DFT results

Formula, Case, Functional, Remark, Result
*CH₄ → *CH₃ + *H over Rh(100), -, rev-vdW-DF2, this method missed its lab check, "ETS − EIS, with the adsorbed reactant as initial state 0.47 eV; transition-state energy referenced to the vapour-phase reactant 0.32 eV"
beta-Si₃N₄, "Si-site Re, charge +1, spin 1, about Cs symmetry, nucleus: N with 2 Si at 1.76 Å and 1 Re at 1.94 Å, 1.94 Å from the atom with the most spin", HSE06, -, ¹⁴N Fermi contact hyperfine constant -2.19 MHz; dipolar hyperfine coupling T of ¹⁴N (A∥ = A_iso + 2T) 2.39 MHz; ¹⁴N nuclear quadrupole coupling constant -1.67 MHz; η 0.44; integrated spin magnetization in the atom's Voronoi volume 0.135 electrons; atomic p spin population ρp (PAW sphere) 0.062 electrons